- soda niter (sodium nitrate): r²SCAN lowest optical phonon at the zone centre (negative if imaginary) 64.30 cm⁻¹
- VRh3 [Pm-3m]: GGA-PBEsol lowest optical phonon at the zone centre (negative if imaginary) 134.2 cm⁻¹
- NiAs-type PtSn [P63/mmc], -0.75% biaxial strain in the (0001) plane: SG4 lowest optical phonon at the zone centre (negative if imaginary) 83.90 cm⁻¹
- Ir5Al4Ge [P4/mmm]: r²SCAN lowest optical phonon at the zone centre (negative if imaginary) 22.45 cm⁻¹
- orthorhombic cesium lead bromide [Pnma], +1.2% uniaxial strain along [100]: r²SCAN lowest optical phonon at the zone centre (negative if imaginary) 18.98 cm⁻¹, mean electronic relative permittivity 3.620, long-wavelength refractive index (mean over directions) 1.903
- HfO2 [Pca21], +3.6% shear strain between [100] and [010]: r²SCAN lowest optical phonon at the zone centre (negative if imaginary) 117.8 cm⁻¹, mean electronic relative permittivity 4.701, long-wavelength refractive index (mean over directions) 2.168 [observed: unstrained HfO2 (phase not stated): electronic permittivity 4 (refractive index squared), refractive index 2.08 (at 480 nm)]
- Ga2Al2BAs5 [R3m], +1.5% biaxial strain in the (10-10) plane, other dimensions held: PET-OMat-S+D3(BJ) (machine-learned potential) lowest optical phonon at the zone centre (negative if imaginary) 44.18 cm⁻¹
- beta-beryllium nitride, +2.4% biaxial strain in the (0001) plane, other dimensions held: PET-OMAD-S (machine-learned potential) lowest optical phonon at the zone centre (negative if imaginary) 201.7 cm⁻¹
- Mg4VO5 [I4/m]: PET-OMat-S (machine-learned potential) (remark: not the ground state) lowest optical phonon at the zone centre (negative if imaginary) 253.0 cm⁻¹
- Li4Cl3Br [Pm-3m], +2.4% biaxial strain in the (001) plane: r²SCAN lowest optical phonon at the zone centre (negative if imaginary) 50.93 cm⁻¹
- InGa5P4As2 [P3m1]: HSE lowest optical phonon at the zone centre (negative if imaginary) 39.45 cm⁻¹
- SrTe [P63/mmc]: PET-MAD-S 1.6 (machine-learned potential) lowest optical phonon at the zone centre (negative if imaginary) 80.40 cm⁻¹